Simulation summary

With r2SCAN meta-GGA, we obtain for indium-site rhodium in bixbyite In2O3 (on the In site with 6 O neighbours at a mean 2.18 Å, net spin 1 μB at charge +1 and 0 μB at charge 0) (remark: the host also self-traps holes; such barriers missed their lab check, and real ones can be far lower) a classical hole-capture energy barrier from the crossing of the configuration-coordinate curves, initial charge 0 of 0.10 eV and a Marcus-theory energy barrier to hole capture, initial charge 0 of 0.06 eV.

With HSE06 hybrid DFT, we obtain for a Si dangling bond (backed by three C) with N in place of the Si near the interface of SiO2 on the polar faces of 4H-SiC (model 3) (0.7 Å into the 4H-SiC from interface 1, the Si face, (0001), of 4H-SiC against SiO2) (remark: one site in one model; this method missed its lab check) a 14N isotropic hyperfine interaction at the main spin-bearing atom, charge state -1 of 63.7 MHz.

With rev-vdW-DF2, we obtain for the band of the O-H stretch of weakly hydrogen-bonded OH bonded to Si (2 modes per cell) at the reacting site after the step In-O-H* + HfCl4 → In-O-HfCl3* + HCl (earlier: InMe3 binds at O-H and loses Me as CH4, then H2O replaces the grafted group's Me with OH, releasing CH4 (twice)) on α-cristobalite SiO2(101) slab bearing 4.9 single silanols (≡Si-OH) per square nanometer of surface (1.6 nm² cell) (remark: the product may have lower forms) a mean bond distance of the stretching bonds of 0.978 Å.

Calculations on an S atom (bonded to 4 F, and to 2 Si of the surface) of intact adsorbed SF4 on pristine (010) facet of Pnma NiSi (smallest lattice constant b) (coverage 0.89 per nm²) with PBEsol ΔSCF on r2SCAN+rVV10 geometries (remark: its lab check passed, but had no case like this; the thin slab distorts; the surface is metastable, as it has a lower form; at best metastable, as a reacted form is lower) yield a binding energy of the S 2p3/2 photoemission line (zero at the Fermi level, calibrated using one measured line) of 166.74 eV.